Calculated properties

r2SCAN run on tetragonal ruthenium hafnium germanide (Ru2HfGe2) (I4/mmm) finished: volume per atom = 16.4 Å^3/atom
PBEsol run on monoclinic Al2Ga2NAs3 (Cm) finished: volume per atom = 19.1 Å^3/atom